Computed values

Calculations on hexagonal HoBr2F [P6_3/mmc] with r²SCAN+rVV10 yield a mass density of 6.15 g/cm³ and a decomposition energy ΔEd (compound minus competing phases) of -8 meV/atom. Calculations on trigonal Al2Mg2S5 [P-3m1] with Boltzmann equation in r²SCAN+rVV10 yield a wave-like tunneling fraction of the lattice thermal conductivity at 300 K from the Boltzmann transport equation with r2SCAN of 1.69 %, a ratio of the largest to the smallest principal lattice thermal conductivity at 300 K in r2SCAN with van der Waals interactions of 10.5, a smallest principal value of the lattice thermal conductivity tensor at 300 K from the Boltzmann transport equation with r²SCAN of 1.46 W/(m·K), a r2SCAN+vdW average phonon linewidth-to-frequency ratio at 300 K of 1.3 % and an average κL at 300 K (BTE, r2SCAN) of 10.75 W/(m·K). With PBEsol with the coupling to phonons, we obtain for tetragonal TiSc2N3 [I4/mmm] a γ of 4.32 mJ/(mol K²). Calculations on orthorhombic Mo3B [Cmcm] with DFT (r2SCAN) yield a volume per atom of 13.1 Å3/atom.